Task: estimate the N12 result for monoclinic ordered Hf0.5Ti0.5Se2 (space group P2/m).
Answer: calculated band gap 0.00 eV

Task: estimate the HSE06 hybrid DFT result for MgAs2O6 (space group P-31m).
Answer: calculated band gap 5.36 eV

Q: What does HSE06 hybrid DFT give for a (100)-oriented monoclinic Na5InS4 surface (space group P21/m) (t_film = 13.4 Å)?
A: The calculated band gap is 2.85 eV.

Q: What does HISS give for tetragonal Tl2PtCl5Br (space group I4mm)?
A: The calculated band gap is 3.28 eV.

Q: What does HSE06 hybrid DFT give for a (100)-oriented orthorhombic SrAs surface (space group Immm) (t_film = 9.1 Å)?
A: The calculated band gap is 0.65 eV.

Q: What does r2SCAN meta-GGA give for the (11-20) surface of Sc2SiSe (space group R-3m) (3.8 Å film)?
A: The calculated band gap is 0.59 eV.

Task: estimate the HSE06 hybrid DFT result for the (11-20) surface of MgLaPt4Al2 (space group R-3m) (10.7 Å film).
Answer: calculated band gap 0.00 eV

Q: What does HSE06 hybrid DFT give for tetragonal Mg2Cd3Se2Te3 (space group I-4m2)?
A: The calculated band gap is 1.97 eV.